Calculated properties

- LiZn2InSe4 in I-42m, No. 121: HISS CBM effective mass 0.19 m0
- Ba2RuRhGe2 in P-4m2: revTPSS formation energy -0.6 eV/atom
- HfZrPd2 in Pmmm: PET-OMAD-S (machine-learned potential) (remark: doubtful; without LO-TO splitting) highest phonon wavenumber at q = 0 (without LO–TO splitting) 169 cm⁻¹
- spinel cadmium indium oxide: PET-MAD-S 1.6 (machine-learned potential) orientation-averaged phonon thermal conductivity at 300 K 12.65 W/(m K), direction-averaged lattice contribution to the thermal conductivity at 300 K with every element isotopically pure 12.75 W/(m K)
- Nb3Ni2 in I4/mmm, on the lattice of Nb3Pd2: hybrid DFT (HSE06) (remark: without LO-TO splitting) highest phonon wavenumber at q = 0 (without LO–TO splitting) 180 cm⁻¹
- Pb3CdSn2S6 in Amm2, No. 38: MACE-MPA-0 (machine-learned potential) formation energy -0.5 eV/atom
- NaHgBiS4 in I-4, No. 82: DFT (r2SCAN) (remark: doubtful) mean high-frequency relative permittivity 5.691, static refractive index n(0) averaged over directions 2.385
- Pb2ZnSSe2 in P-3m1, No. 164, constrained to the Pb2SnSSe2 lattice: r²SCAN+rVV10 calculated Eg (direct) 0.694 eV
- Nb2SnS6 in P-3m1, No. 164: mBEEF (remark: doubtful: it includes the strain energy of another functional's geometry) formation energy -0.8 eV/atom
- Ti2InN in R3m: MS-B86bl formation energy -1.0 eV/atom
- CaSn2S3 in P-3m1, No. 164: DFT (PBEsol) CBM effective mass 0.19 m0
- Cd3HgTe4 in P3m1, No. 156: DFT (LDA) (remark: doubtful: the gap is so narrow that the bands may be crossed or inverted) calculated bandgap energy 0.0 eV; vs observed: Cd0.75Hg0.25Te (alloy, F-43m): optical gap 1.03 eV (film, electrodeposited, annealed at 300 C, optical absorption)
- BeCdSe2 in Cm, No. 8, biaxially strained by -0.75% in the (010) plane: PBE0 calculated bandgap energy 3.2 eV
- LiAgIn2S4 in I-4, No. 82: WC formation energy -0.7 eV/atom
- Sc3LuO6 in P3m1: vdW-DF2 (remark: doubtful: it includes the strain energy of another functional's geometry) formation energy -3.8 eV/atom
- Ca2LaTaO6 in R-3, No. 148: SevenNet-l3i5+D3(BJ) (machine-learned potential) atomic volume 14 Å^3/atom